Simulation summary

cubic ScFeZn4 in #216, neutral antisite Zn on the Fe sublattice (Zn_Fe), 24-atom supercell
functional: DFT-PBEsol
average nearest-neighbor outward relaxation at the defect site: 0.056 Å
maximum displacement of a host atom from its unrelaxed position: 0.060 Å

InGaSe3 in C2/m, sheet, 1 layer
functional: PBEsol+D3(BJ)
E_vac − E_VBM: 6.20 eV